Calculated properties

| formula | system | functional | mean Nb–Cl bond distance [Å] | mean Nb–Se bond distance [Å] | shortest intermolecular d(Cl···H) [Å] | nearest Cl–Cl distance between neighbouring molecules [Å] | shortest intermolecular d(Cl···C) [Å] |
|---|---|---|---|---|---|---|---|
| solid Nb(C2H6Se)Cl5 (C2H6Se has SMILES C[Se]C) | molecular crystal, space group Cmc21, 2 formula units per primitive cell | rev-vdW-DF2 | 2.333 | 2.856 | 2.76 | 3.39 | 3.76 |